Simulation summary

At the DFT (PBE) level, Ta₂LaCeSe₂ (P4mm) shows a mass per unit volume of 8.479 g/cc, an average distance from each atom to its closest neighbor of 2.880 Å, a lattice parameter a of 3.998 Å, a c of 9.787 Å and a mean distance between the Se site and its first-shell neighbors of 2.920 Å.